Simulation summary

| Crystal | Space group | Case | Functional | Remark | Result |
|---|---|---|---|---|---|
| intermetallic CoCu2 (110) surface | P2/m | 8.5 Å slab | DFT (r2SCAN) | - | mean nearest-neighbour (NN) spacing 2.421 Å; vertical distance between the film's topmost and bottommost nuclei 7.777 Å; minimum nearest-neighbour distance 2.329 Å |
| MgTm | Pm-3m | (110) surface, 5.4 Å film | rev-vdW-DF2+U | - | total magnetic moment per atom 0.5 μB per atom |
| Ni3Cu5In4 | P-3m1 | (10-10) surface, 3.7 Å film | r2SCAN+rVV10 | - | surface energy σ 1.5 J/m² |
| CrIr3 | Pm-3m | Mn substituting for Ir, 1 in 24 | DFT (r2SCAN) | - | DOS near EF (about ±0.4 eV) 0.735 states/eV per atom; spin polarization around the Fermi energy 32.01 %; net spin magnetization integrated over the cell 14.85 μ_B; largest on-site spin moment 3.425 μ_B |
| KMnCl3 (potassium manganese chloride) | P-1 | v_Cl⁰ (site 3 of 3), 30 atoms/cell | DFT (r2SCAN) | doubtful: the run may have ended in a false, metastable or unconverged electronic or spin state | average outward movement of the atoms coordinating the defect site 0.437 Å; largest displacement of a host atom 0.452 Å |
| sodium strontium tantalum oxide (NaSr4Ta3O12) | Im-3m | - | DFT (PBEsol) | doubtful | directionally averaged hole effective mass (harmonic mean) 2.578 mₑ |
| Ag2SnSb | P21/m | neutral Sn-on-Ag antisite (site 2 of 2), 32-atom cell | DFT (PBEsol) | - | DOS near EF (about ±0.4 eV) 0.377 states/eV per atom |
| Ga5N2P2Sb | R3m | (11-20) surface, 7.3 Å film | r2SCAN+SOC | doubtful: it includes the strain energy of another functional's geometry | surface energy σ 0.3 J/m² |
| tin titanium oxide (SnTiO3) | P2_1/m | (010) face, 5.6 Å slab | PBEsol+U | doubtful: it includes the strain energy of another functional's geometry | surface energy σ 0.7 J/m² |
| vanadium gallium oxide (VGaO3) | Cmcm | (010) face, 12.1 Å slab | DFT (PBEsol) | not the ground state | DOS near EF (about ±0.2 eV) 0.578 states/eV per atom; spin polarization around the Fermi energy 99.96 %; largest on-site spin moment 1.672 μ_B |
| PdAu | C2/m | - | MS-B86bl | - | DOS near EF (about ±0.4 eV) 0.994 states/eV per atom |
| CoAuSn6 | R-3 | Pd substituting for Au, 1 in 4 | hybrid DFT (HSE06) | - | substitution energy -0.6 eV |
| calcium magnesium copper arsenide (Ca3Mg2Cu2As4) | P-3m1 | Sc_Ca (9-fold site), sublattice concentration 1/9 | DFT (r2SCAN) | - | cell length a 4.223 Å; c lattice constant 14.88 Å; average distance from the impurity site to the 9 nearest atoms 2.986 Å; change in average atomic volume -1.766 % |
| Cu2ZnAlSe4 | I-42m | Ga substituting for Al, 1 in 4 | r2SCAN+rVV10+SOC | - | DOS near EF (about ±0.4 eV) 0.485 states/eV per atom |
| intermetallic Ti2Co2Pd (101) surface | P4/mbm | 6.6 Å slab | DFT (r2SCAN) | - | work function φ 3.7 eV |
| FeBi2F8 | C2/m | (001) surface, 8.8 Å film | PBEsol+DMFT | - | theoretical electronic band gap 2.9 eV |
| platinum nickel germanide (PtNi3Ge2) | P4mm | Ga_Ge (next to 5 Ni and 4 Pt), sublattice concentration 1/8 | DFT (r2SCAN) | - | cell length a 3.560 Å; c lattice constant 6.109 Å; average distance from the impurity site to the 9 nearest atoms 2.491 Å; change in average atomic volume -0.266 % |
| alpha-zinc orthovanadate | - | Sn_V, sublattice concentration 1/4 | optB88-vdW | doubtful: it includes the strain energy of another functional's geometry | substitution energy 6.3 eV |
| intermetallic Zr2TiGa2 (100) surface | P4/mbm | 3.5 Å slab | hybrid DFT (HSE06) | - | DOS near EF (about ±0.2 eV) 0.473 states/eV per atom; spin polarization around the Fermi energy -16.20 %; largest on-site spin moment 1.673 μ_B |
| calcium iridium boride (CaIr2B2) | Fddd | (010) face, 6.9 Å slab | vdW-DF-cx | - | work function φ 4.1 eV |
| Heusler TiPd2Sn (110) surface | - | 6.8 Å slab | hybrid DFT (HSE06) | doubtful: it includes the strain energy of another functional's geometry | surface energy σ 1.4 J/m² |
| lanthanum rhodium aluminum silicide (LaRhAl4Si2) | P4/mmm | v_Rh⁰, 32 atoms/cell | HISS+SOC | - | DOS near EF (about ±0.4 eV) 0.276 states/eV per atom |
| intermetallic Ta2Nb4MoW5 | Cm | - | PET-MAD-S 1.6 (machine-learned potential) | - | formation energy -0.1 eV atom⁻¹ |
| intermetallic Mg3AgCu2 (110) surface | P4/mmm | 6.6 Å slab | DFT (LDA) | doubtful: it includes the strain energy of another functional's geometry | surface energy σ 1.1 J/m² |
| Rb₂KTlI₄ | P2/m | neutral antisite K on the Rb sublattice (site 1 of 2), 32-atom simulation cell | hybrid DFT (HSE06) | - | theoretical largest spacing between adjacent energy levels near the Fermi level 4.248 eV; theoretical HOMO-LUMO gap 4.248 eV |
| tungsten molybdenum chromium carbide (WMoCrC3) | P3m1 | (11-20) face, 4.3 Å slab | hybrid DFT (HSE06) | doubtful: it includes the strain energy of another functional's geometry | surface energy σ 3.8 J/m² |
| intermetallic PdNiCu2 (10-10) surface | R-3m | 5.2 Å slab | hybrid DFT (HSE06) | - | total magnetic moment per atom 0.2 μB per atom |
| Sc4InC2S | P-6m2 | (11-20) surface, 8.4 Å film | DFT (PBEsol) | - | work function φ 3.3 eV |
| zinc lead fluoride (ZnPbF6) | R-3 | (10-10) face, 4.6 Å slab | DFT (PBEsol) | - | VBM depth below vacuum 8.5 eV |
| MgMnBi2S4Br2 (010) surface | C2/m | 7.8 Å slab | DFT (r2SCAN) | not the ground state | largest on-site spin moment 4.446 μ_B |
| intermetallic Mg3RhAg2 | - | (101)-oriented slab, thickness ≈ 9 Å, indices referred to the ordered cell | MGGAC | - | theoretical electronic band gap 0.0 eV |
| Na2Li2CaBi2 | R-3m | (11-20) surface, 9.9 Å film | hybrid DFT (HSE06) | - | surface energy σ 0.4 J/m² |